First-principles data

Calculations on a neutral O vacancy (VO) in trigonal AcScTeO6 (P312, no. 149) (27-atom supercell, referenced to the pure elements) with DFT-PBEsol yield a formation energy of 3.12 eV. With DFT (LDA), we obtain for a neutral Sc vacancy (VSc) in tetragonal Sc4PS4 (I4/m, no. 87) (36-atom supercell, referenced to the pure elements) (remark: doubtful: it includes the strain energy of another functional's geometry) a formation energy of 4.28 eV. With DFT-PBEsol, we obtain for P-site Fe (FeP) in orthorhombic Cu3PS4 (Pmn2_1, no. 31) (substituted fraction x = 1/4) a substitutional energy of 0.32 eV. With SevenNet-l3i5 (machine-learned potential), we obtain for P-site Si (SiP) (site 4 of 4) in orthorhombic Nb8As3P5 (Amm2, no. 38) (substituted fraction x = 1/10) a substitutional energy of 1.51 eV.